Simulation summary

When a suspended 0.95 nm diameter [110]-oriented nanowire of moly disilicide (I4/mmm, No. 139) (24 atoms per unit cell, composition Mo8Si16) is calculated with PBEsol on rescaled r²SCAN geometries (remark: partly reconstructed from the ideal cut; functionals differ widely on its moments), the largest local magnetic moment on any atom is 0.00 Bohr magnetons.
We ran r²SCAN+rVV10 on polar o-HfO2 with 6.25% of the cations replaced by Sr and 3.12% of the O sites left vacant as compensation (σ = 0, one Hf30Sr2O62 SQS supercell, coherent polarization reversal with polar/spacer layer exchange) (remark: this method missed its lab check; real films switch at far lower fields) and found that its intrinsic coercive field from the maximum slope of the switching path, forward is 8.2 MV/cm and its intrinsic coercive field from the maximum slope of the switching path, backward is 4.6 MV/cm.
When thermal (plasma-free) ALD of Ir on Ir(111), IrH(PF3)4 + O3 chemistry (doses: 10 Pa for 2 s then 100 Pa for 10 s, with 5 s purges) is calculated with a mean-field microkinetic model on rev-vdW-DF2 (worse than guessing on published processes) (remark: this model missed its lab check; saturation is unsure, as dense layers rebuild the surface; rests on which adsorbates are assumed to crowd each other; the film may be impure), the T_low of the atomic layer deposition window, scanned from 50 to 400 °C is 50 °C.
We ran a collision-limit estimate on ωB97M-V//PBE0-D3(BJ) on the gas-phase reaction InMe2(nPr) → InMe2 + nPr (remark: not checked against measurements) and found that its maximum possible log10 k∞ at 200 °C, k∞ in s⁻¹ is -8.3, its maximum possible log10 k∞ at 300 °C, k∞ in s⁻¹ is -3.4 and its maximum possible log10 k∞ at 400 °C, k∞ in s⁻¹ is 0.0.
We ran DFT (r2SCAN) on La_i in amorphous LaAlO3 (charge q = +2, EF − E_VBM = Eg/2, mean of the per-cell minimum-energy sites) (remark: not checked against measurements; a learned potential made the glass; charge or spin leaves the guest in some cells) and found that its formation energy with μ_La = E(bulk La) is -2.85 eV and its solution energy relative to a free La atom is -6.78 eV.
We ran vdW-DF2 on Sn(NMe2)4 adsorbed on bare Co(0001) (undissociated, 0.68 molecules/nm²) (remark: at best metastable, as a reacted form is lower in r2SCAN+rVV10) and found that its shortest interfacial N-Co bond, adsorbate N to substrate Co is 2.35 Å.
When an In atom (bonded to 5 O at 2.08 to 2.28 Å) in non-crystalline In–Ga–Zn oxide with [In]:[Ga]:[Zn] = 4:1:1 (melt-quench model no. 1, without defects) is calculated with DFT (r2SCAN) (remark: such values missed their lab check, which had only other elements; a learned potential made the glass), the ¹¹⁵In NMR quadrupolar coupling parameter C_Q is -153 MHz and the asymmetry parameter η of the electric field gradient tensor is 0.58.
When the recoil ejection of Ru from the surface of bare Ru(0001) slab (kick along the outward normal to the Ru atom, which has 9 Ru-Ru bonds to the surface and is outermost, 0.76 nm² cell at 0 K) is calculated with r²SCAN+rVV10 on r²SCAN geometries (remark: the same calculation in r2SCAN missed its lab check on differences between elements' cohesive energies), the neutral Ru removal energy at frozen geometry is 8.48 eV.
When the reaction O-H* + HfCp(NMe2)3 → O-Hf(NMe2)3* + CpH (first ligand exchange) on hydroxylated monoclinic HfO2(-111) with 2.3×10¹⁴ cm⁻² terminal and 2.3×10¹⁴ cm⁻² bridging OH groups (A = 1.31 nm² per surface cell) is calculated with rev-vdW-DF2//r²SCAN+rVV10 (remark: r2SCAN+rVV10 missed its lab check on barriers; a higher saddle may lie on the way; a lower path may exist), the forward reaction barrier from the adsorbed state is 0.61 eV, the ΔE‡ measured from the infinitely separated reactants is -0.19 eV, the ΔE‡_rev (adsorbed products) is 2.44 eV and the energetic span δE, max(Ej − Ei) with state j after state i, desorption included is 0.61 eV.
We ran LC-ωPBE-D3(BJ)/SMD//B3LYP-D4 with no outer waters on the aqueous conversion of [TiO(C3H2O4)(OH)2]²⁻ (distorted square pyramidal, singlet, ligand bound by 2 carboxyl O) to [TiO(C3H2O4)(OH)2(H2O)]²⁻ (octahedral, singlet, ligand bound by 2 carboxyl O) (balanced by liquid water; ligand, in any protonation state: malonate) (remark: not checked against measurements) and found that its standard free energy change ΔG° at 25 °C is 22.7 kJ mol⁻¹.
When a gain peak (mostly the C-H stretch of CH3 bonded to N) in the infrared difference spectrum (after less before, reacting groups only, field normal to the surface, 20 cm-1 line width) of the step N-H* + SiMe3(NMe2) → N-SiMe2(NMe2)* + CH4 on β-Si3N4(0001) surface terminated with 6.0 NH2 and 6.0 NH per nm² (in-plane cell area of 1.5 nm²) is calculated with r²SCAN+rVV10 (remark: such values missed their lab check in r2SCAN+rVV10; the product may have lower forms), the harmonic frequency ω is 2925 cm^-1.
When the reaction AlH(CH3)2* → Al(CH3)2* + H* on Al-terminated θ-CuAl2(001) precovered with 6.8 CH3 per nm² (1.46 nm² cell) is calculated with RPBE//rev-vdW-DF2 (remark: this method puts whole depositions too far uphill; the surface itself rearranges; the layer rearranges into a higher form than its reference, and a lower one may exist), the ΔrE for separately adsorbed species is 0.25 eV.
We ran PBE0-D3(BJ)/SMD//B3LYP-D4 with no outer waters on the aqueous conversion of [Cr(C2H7NO)(H2O)5]³⁺ (octahedral, quartet, ligand bound by 1 alcohol O, protonated at amine N) to [Cr(C2H7NO)(H2O)4]³⁺ (octahedral, quartet, ligand bound by 1 alcohol OH and 1 amine N, protonated at coordinated alcohol O) (balanced by liquid water; ligand, in any protonation state: ethanolamine) (remark: not checked against measurements) and found that its standard free energy change ΔG° at 25 °C is 1.9 kJ mol⁻¹.
We ran r²SCAN+rVV10 on the reaction Si-CH3 + H2O → Si-OH + CH4 of one molecule with one Si-CH3 bond in porous OSG low-k dielectric (SiCOH) with Si:CH3 = 3:2 (represented by Si27C18O45H54) (TS at a single typical site (before reaction: bond length 1.84 Å, Si under attack with 3 O and 1 C neighbors, departing C with 3 H and 1 Si at 111°, 111° and 112° to the bond)) (remark: the glass is a bond-switching model) and found that its QTAIM charge of the attacked Si center is 3.20 e, its net atomic charge of the leaving C from Bader analysis is -0.64 e, its partial charge (Bader) on the molecule's O is -1.37 e and its QTAIM charge of the transferred H atom is 0.48 e.
We ran r²SCAN+rVV10 on a free-standing (-101) film of 8 cation layers cut from monoclinic (P21/c) Hf0.5Zr0.5O2 (Hf and Zr in alternate planes, at +1.5% biaxial strain, bare) (remark: not checked against measurements) and found that its cation Bader charge averaged over cation layer 1 on both sides (layer 1 = outermost) is 2.58 e, its cation Bader charge averaged over cation layer 2 on both sides (layer 1 = outermost) is 2.65 e, its cation Bader charge averaged over cation layer 3 on both sides (layer 1 = outermost) is 2.66 e and its cation Bader charge averaged over cation layer 4 on both sides (layer 1 = outermost) is 2.67 e.
When an O atom (bonded to 1 In, 1 Ga and 1 Zn; 2.99 Å from the defect) at an O vacancy (charge 0; the missing O was bonded to 1 In, 1 Ga and 2 Zn; nearest metals Ga at 1.5 Å, Zn at 1.5 Å, Zn at 2.3 Å, In at 2.7 Å and Ga at 3.4 Å) in non-crystalline In–Ga–Zn oxide with [In]:[Ga]:[Zn] = 1:3:2 is calculated with DFT (r2SCAN) (remark: such values missed their lab check; a learned potential made the glass), the ¹⁷O quadrupolar coupling constant C_Q is 6.12 MHz and the asymmetry parameter η of the electric field gradient tensor is 0.18.